Computed values

| formula | symmetry | system | method | remark | result |
|---|---|---|---|---|---|
| orthorhombic TiPdGe | Pnma, No. 62 | r²SCAN geometry, b < a < c setting | r2SCAN + Boltzmann transport with a constant mean free path | this method missed its lab check; its Fermi surface is small, so slight doping could change this greatly; the bands' parts of the mean Hall coefficient nearly cancel, so unequal scattering could change even its sign | apparent carrier concentration from the magnitude of the mean Hall coefficient at 295 K 0.142 ×10²² cm⁻³; Hall mobility per nm of mean free path at 295 K 2.78 cm2/V·s |
| am-HfO₂ with a surface OH concentration of 6.7 per nm² | - | surface Hf atom (bonded to 7 O; 2.6 Å below the adsorbate-free surface's top heavy atom) beside intact adsorbed Hf(NMe2)4, surface concentration Γ = 0.84 nm⁻² | r2SCAN ΔSCF on r2SCAN+rVV10 geometries | its lab check passed, but had no case like this; one small patch, and a learned potential made the glass; its calibration, in a metal, may not carry over; at best metastable, as a reacted form is lower; a bond of the surface opens; less sure for a transition metal in a compound | Hf 4f7/2 core ionization energy (relative to the vacuum level of the surface with no adsorbate, calibrated using one experimental peak) 21.09 eV |
| amorphous 1:2:1 indium-gallium-zinc oxide | - | O atom (bonded to 3 Ga; 3.77 Å from the defect) at an O vacancy holding two H (charge +2; as one H on metal and a hydroxyl; the missing O was bonded to 2 In, 1 Ga and 1 Zn; nearest metals Zn at 2.0 Å, Ga at 2.1 Å, In at 2.5 Å, In at 2.9 Å and Ga at 3.2 Å) | LAK on r2SCAN geometries | such values missed their lab check; a learned potential made the glass | ¹⁷O NMR quadrupolar coupling parameter C_Q 4.67 MHz |
| gaseous GeEtCl3 | - | name: trichloro(ethyl)germane | ωB97M-V without VV10//ωB97X-D3(BJ) | - | net dipole moment 2.94 D |
| pair of neutral Ne and Fe atoms in vacuum | - | unrestricted formalism, lowest electronic state obtained | scalar-relativistic r2SCAN | - | ⟨S²⟩(R = 0.15 Å) 2.01; ⟨S²⟩(R = 0.2 Å) 2.01; ⟨S²⟩(R = 0.25 Å) 2.01; ⟨S²⟩(R = 0.3 Å) 0.00; ⟨S²⟩(R = 0.35 Å) 2.24; ⟨S²⟩(R = 0.4 Å) 2.09 |
| amorphous SiO₂ film surface with an areal OH density of 4.1/nm² | - | reaction Ru(C6H6)(chd) → Ru(C6H6)* + chd (Ru(C6H6)(chd) = (benzene)(1,3-cyclohexadiene)ruthenium) at a full inhibitor layer of bis(dimethylamino)dimethylsilane (bound by SiMe2(NMe2)2 + H* → SiC4H12N* + C2H7N; 2.1 per nm²), less one molecule per cell,, 10 Pa gas pressure, 1.45 nm² cell | transition-state theory on ωB97M-V//r2SCAN+rVV10 | not checked against measurements; from a constrained structure, not a true saddle; one patch of a glass that a learned potential made; other bonds change too; the constraint may raise the top; the reference layer relaxed to a lower form; the slab has a lower form; the true top may be higher; with estimated vibrations | log10 of the net rate per site in s⁻¹ at 150 °C, ignoring competing reactions -33.0; log10 of the net rate per site in s⁻¹ at 250 °C, ignoring competing reactions -26.9; log10 of the net rate per site in s⁻¹ at 350 °C, ignoring competing reactions -22.8 |
| gas-phase dissociation Ni(vtms)(CO)2⁺ → Ni(vtms)(CO) + CO⁺ | - | vtms: vinyltrimethylsilane | ωB97M-V//ωB97X-D3(BJ) | not checked against measurements; the double hybrid and the other functionals disagree | 0 K dissociation energy 8.59 eV |
| amorphous In-Ga-O with In:Ga = 1:2 | - | O atom (bonded to 1 In and 2 Ga; to 2 In and 1 Ga without the defect; 2.08 Å from the defect) at an O vacancy holding one H (charge +1; as H on metal; the missing O was bonded to 2 In and 2 Ga; nearest metals Ga at 1.8 Å, Ga at 2.2 Å, In at 2.3 Å, In at 2.7 Å and Ga at 3.5 Å) | HSE06 on r2SCAN geometries | such values missed their lab check; a learned potential made the glass; includes a lasting rearrangement of the glass | ¹⁷O NMR quadrupolar coupling parameter C_Q 4.48 MHz |
| gas-phase ion-pair formation e⁻ + OEt → C2H5⁺ + O⁻ + e⁻ | - | parent molecule: ethoxyl radical | B2GP-PLYP-D3(BJ)//ωB97X-D3(BJ) | not checked against measurements; a structure keeps a stray imaginary mode | 0 K thermochemical threshold energy 10.55 eV |
| a-Si₃N₄ with 4.3 NH₂/nm² and 4.3 NH/nm² | - | reaction N-H* + Hf(OiPr)4 → N-Hf(OiPr)3* + iPrOH (Hf(OiPr)4 = tetraisopropoxohafnium) at a full inhibitor layer of acetylacetone (enol) (bound by Hacac + NH2* → C5H7O2* + NH3; 3.4 per nm²), 10 Pa gas pressure, 1.16 nm² cell | transition-state theory on ωB97M-V//r2SCAN+rVV10 | not checked against measurements; crowded by its periodic images; from a constrained structure, not a true saddle; its edge-sharing tetrahedra may be unusually reactive; one patch of a glass that a learned potential made; the final products' energy is unknown; the slab has a lower form; with estimated vibrations | log10 of the net rate per site in s⁻¹ at 150 °C, ignoring competing reactions -52.1; log10 of the net rate per site in s⁻¹ at 250 °C, ignoring competing reactions -43.3; log10 of the net rate per site in s⁻¹ at 350 °C, ignoring competing reactions -37.3 |
| diamond (carbon) | - | substitutional O (O(C)), most stable geometry for each charge state | DFT-HSE06 | - | minimum principal component of the elastic dipole tensor, charge state +1, Fermi level at the valence band maximum (positive for expansion) 0.1 eV; elastic dipole P_mid (intermediate eigenvalue, positive for outward expansion of the crystal), charge +1, E_F = VBM 0.1 eV; highest principal component of the elastic dipole tensor, P_max (charge state +1, Fermi level at the valence band maximum, positive for expansion of the host) 22.9 eV |
| cubic ruthenium monosilicide | Pm-3m, No. 221 | O bound to the Si vacancy, Si vacancy creation plus O insertion beside 1 Si, chemical potentials set by O₂ gas and pure silicon | r2SCAN+rVV10 on rescaled r2SCAN geometries | not checked against measurements | solution energy E_sol excluding zero-point energy 0.90 eV; ΔE_sol (with r2SCAN ZPE correction) 0.94 eV |
| cubic indium phosphide | F-43m, No. 216 | [100] tensile test at a constant confining pressure of 8 GPa, other stresses relaxed, stress and strain measured from the hydrostatically compressed state | DFT-r2SCAN | - | tensile stress (true) at 15% extension 12.2 GPa; tensile stress (true) at 17.5% extension 14.7 GPa |
| diffusion of the interstitial N along the Σ5 (310)[001] symmetric tilt grain boundary in L12 Al3Sc | - | - | DFT-r2SCAN | not checked against measurements | defect segregation energy, E_seg, from the Al₃Sc bulk to the boundary (negative for attraction) -1.17 eV |
| CoSi2 | Fm-3m | fluorite-type structure, in tension along [110], other stresses relaxed | RPBE | not checked against measurements; in r2SCAN an instability sets in before the peak; the crystal gives way abruptly | nominal tensile strain at the stress maximum 14.7 % |
| the gas-phase dissociative ionization e⁻ + BiPh3 → BiPh2⁺ + Ph + 2 e⁻ | - | - | B2GP-PLYP-D3(BJ)//ωB97X-D3(BJ) | not checked against measurements | 0 K thermochemical threshold energy 9.39 eV |
| pair of neutral He and Ca atoms in vacuum | - | lowest-energy electronic state found | scalar-relativistic r2SCAN | - | energy of the HOMO with the atoms 1.2 Å apart -3.52 eV; energy of the HOMO with the atoms 1.3 Å apart -3.47 eV; energy of the HOMO with the atoms 1.4 Å apart -3.43 eV; energy of the HOMO with the atoms 1.5 Å apart -3.41 eV; energy of the HOMO with the atoms 1.6 Å apart -3.39 eV; energy of the HOMO with the atoms 1.8 Å apart -3.39 eV |
| amorphous 2:3:1 indium-gallium-zinc oxide | - | O atom (bonded to 2 In and 1 Ga at 1.82 to 2.26 Å), defect-free, melt-quenched sample 2 | LAK on r2SCAN geometries | such values missed their lab check; a learned potential made the glass | ¹⁷O NMR quadrupolar coupling parameter C_Q -4.02 MHz |
| hydroxylated m-ZrO₂(-111), bridging OH coverage 4.5 nm⁻² | - | tricarbonyl(trimethylenemethane)ruthenium adsorbed on a full inhibitor layer of bis(dimethylamino)dimethylsilane (bound by SiMe2(NMe2)2 + H* → SiC4H12N* + C2H7N; 2.3 per nm²), less one molecule per cell,, in-plane cell area 1.33 nm² | transition-state theory on optB88-vdW//r2SCAN+rVV10 | not checked against measurements; with estimated vibrations | E_a(molecular desorption, 250 °C) in the Arrhenius rate law 1.08 eV; log10 of the molecular desorption rate constant in s⁻¹ at 150 °C 4.3; log10 of the molecular desorption rate constant in s⁻¹ at 250 °C 6.8; log10 of the molecular desorption rate constant in s⁻¹ at 350 °C 8.5 |
| wurtzite aluminum nitride | - | Si interstitial (Siᵢ) | r2SCAN with HSE06 band edges | a lower state may be missing; the guest may have taken a host atom's site | highest stable charge state 4 e |
| Li3Al2 | R-3m | r2SCAN structure | r2SCAN + Boltzmann transport with a constant mean free path | this method missed its lab check | apparent carrier concentration from the magnitude of the mean Hall coefficient at 295 K 1.63 ×10²² cm⁻³; Hall mobility per nm of mean free path at 295 K 2.26 cm2/V·s |
| gas-phase DI channel e⁻ + BH(PH₃) → 2e⁻ + B(PH₃)⁺ + H | - | - | CCSD(T)//ωB97X-D3(BJ) | not checked against measurements | 0 K thermochemical threshold energy 10.49 eV |
| Sc-substituted SrTiO₃ perovskite (2 Sc replacing Ti, 1 O vacancy, 8-f.u. cell) | - | lowest-energy config. found, stress = 0, SG Pm, pseudocubic a ≤ b ≤ c, single domain, 0 K, const. strain | DFT (LDA) | the same calculation in r2SCAN+rVV10 missed its lab check; the cell is polar, so this may be a frozen ferroelectric's response; its symmetry isn't settled; omits the quantum motion that keeps real SrTiO3 non-polar | dielectric constant along b between fields of ±1 MV/cm 133; field-induced polarization along b at 1 MV/cm 11.65 μC cm⁻²; stored energy density ∫E dP from 0 to 1 MV/cm along b 3.93 J/cm³ |
| pair of neutral Ge and Ir atoms in vacuum | - | lowest-lying state found, measured from the free-atom dissociation limit | scalar-relativistic MP2 | not checked against measurements | energy relative to the separated atoms at R = 0.9 Å 303.3 eV |